Compound	Case	Theory	Remark	Adsorption energy of the intact molecule, negative when bound [eV]
amorphous SiO2 with 4.1 OH per nm²	H2O adsorbed on a full inhibitor layer of pivalic acid (bound by tBuCOOH + OH* → C5H9O2* + H2O; 2.8 per nm²), 1.45 nm² cell	rev-vdW-DF2//r²SCAN+rVV10	r2SCAN+rVV10 missed its lab check on layers' densities and losses; one patch of a glass that a learned potential made; the slab has a lower form	-0.46